{"formula": "Pd3PtCu4", "sg": "Im-3m", "xc": "r²SCAN", "formation energy referenced to the Pm3̄m phases of PdCu and PtCu [meV atom⁻¹]": -10.70}